Simulation summary

crystal  symmetry  system  method  remark  result  experiment
GeMoO4  P-1  (1-10) surface  r2SCAN meta-GGA  -  specific surface energy 1.49 J/m2  -
MgZnGa2AlAs3S2  R3m  (11-26) surface  r2SCAN meta-GGA  may be polar  specific surface energy 0.92 J/m2  -
O₆TcTe₂  I4cm  -  HSE06 hybrid DFT  -  theoretical energy gap 2.15 eV  -
CuFe₂Hf₃Sn₃  P6̄2m  -  r2SCAN meta-GGA  -  maximum on-site magnetic moment 2.32 Bohr magnetons; μ0M 0.00 T; magnitude of the spin polarisation of the Fermi-level density of states 0.00 %; energy advantage of parallel spin alignment over the best alternative arrangement -199 meV per magnetic atom  -
(001) Ba₂FeMnO₁₂Sr₂TaW surface  Cc  -  r2SCAN meta-GGA  may be polar  specific surface energy 1.01 J/m2  -
CaLa3NiPd11  Fmm2  (120) surface, no spin  r2SCAN meta-GGA  -  E_vac − EF 3.63 eV  -
AuCa₄Sb₃  P2₁/c  -  r2SCAN meta-GGA  -  E_form -1.06 eV per atom  -
B₃N₃SSb₂Te₂  P321  -  r2SCAN+rVV10  -  magnetic moment per atom 0.00 μB per atom  -
Fe₅Mn₄  I4/mmm  -  r2SCAN meta-GGA  -  maximum on-site magnetic moment 3.74 Bohr magnetons; μ0M 0.00 T; magnitude of the spin polarisation of the Fermi-level density of states 0.00 %; energy advantage of parallel spin alignment over the best alternative arrangement -112 meV per magnetic atom  -
CoHfN₃Y  C2/m  -  r2SCAN meta-GGA  the magnetic order is undecided  maximum on-site magnetic moment 0.96 Bohr magnetons; μ0M 0.17 T; magnitude of the spin polarisation of the Fermi-level density of states 82 %; energy advantage of parallel spin alignment over the best alternative arrangement 1 meV per magnetic atom  -
LiMgTi4V2N8  C222  -  r2SCAN meta-GGA  -  modulus of elasticity in shear 190 GPa; E-modulus 454 GPa  -
MgP₂Pt  P2₁  -  the learned potential PET-MAD, at its own relaxed structure and not DFT's  -  MLIP-relaxed volume 19.03 Å3/atom; MLIP formation energy (MLIP-relaxed structures) -0.669 eV per atom; MLIP energy above competing phases (MLIP-relaxed structures) 150 meV per atom  -
NiAl2GeO6  R3  (01-12) surface  r2SCAN meta-GGA  may be polar  specific surface energy 1.85 J/m2  -
HgTe  Pnma  -  HSE06 hybrid DFT  -  theoretical energy gap 0.55 eV  HgTe (zincblende, F-43m): band gap 0.0 eV (298 K, zero-gap, direct)
Mg₇O₈V  R3̄m  -  r2SCAN+U  -  E_form -2.93 eV per atom  -
C₂TaV  R3̄m  -  r2SCAN meta-GGA  -  modulus of elasticity in shear 223 GPa; E-modulus 533 GPa  -
AsCs₃F₉GaMn₃  C222  -  r2SCAN meta-GGA  -  E_form -2.59 eV per atom  -
SrHfPtAu2  Pmmn  -  r2SCAN meta-GGA  -  D_calc 12.26 g cm⁻³; formation energy ΔEcp relative to the most competing phases 150 meV per atom; E_coh per atom 4.95 eV per atom; density of states at the Fermi level 0.41 per eV per atom  -
Pt₈Si₃  Pm3̄m  -  r2SCAN meta-GGA  -  V/N 15.9 Å3/atom  -
Sn2Se3  R-3m  -  rev-vdW-DF2  -  V/N 26.1 Å3/atom  -
BiRh₂Si₃  P2₁/m  -  r2SCAN meta-GGA  -  V/N 18.0 Å3/atom  -
Hf₃Mn₂MoN₃  Cmme  -  r2SCAN meta-GGA  -  E_form -1.21 eV per atom  -
MnO₅V₄  Cmcm  -  r2SCAN+U  -  magnetic moment per atom 0.00 μB per atom  -
Au₂MoO₆Ru  Pm  -  r2SCAN meta-GGA  the magnetic order is undecided  maximum on-site magnetic moment 0.35 Bohr magnetons; μ0M 0.05 T; magnitude of the spin polarisation of the Fermi-level density of states 44 %; energy advantage of parallel spin alignment over the best alternative arrangement 0.0 meV per magnetic atom  -